Calculated properties

| formula | space group | functional | states at the Fermi level [per eV per atom] |
|---|---|---|---|
| Sr2Rh2Zn15 | #166 | DFT (r2SCAN) | 0.38 |
| Ba4O3 | #166 | r²SCAN+rVV10 | 0.40 |
| Ba9Ge3N2 | #164 | DFT (r2SCAN) | 0.18 |
| NiCuZnAl | #99 | DFT (r2SCAN) | 0.32 |
| Ag3S2Br2 | #12 | DFT (r2SCAN) | 0.31 |
| LaZrSb2 | #166 | r²SCAN+rVV10 | 0.57 |
| CrPd4Au | C2/m | DFT (r2SCAN) | 0.95 |
| Mo2CrIr5 | #38 | DFT (r2SCAN) | 0.63 |